- InAl4P4As (#160), neutral arsenic vacancy defect, 40-atom supercell, elemental reference states: PBEsol formation energy 3.75 eV